First-principles data

Calculations on trigonal CsCeCu₂As₂ (P3̄m1) with HSE06 yield a calculated band gap of 0.0 eV.
Calculations on tetragonal ScZr₄Ru₅ (P4/mmm) with r2SCAN yield an Im ε_inter at ħω = 3 eV of 20 and an Im ε_inter at ħω = 5 eV of 13.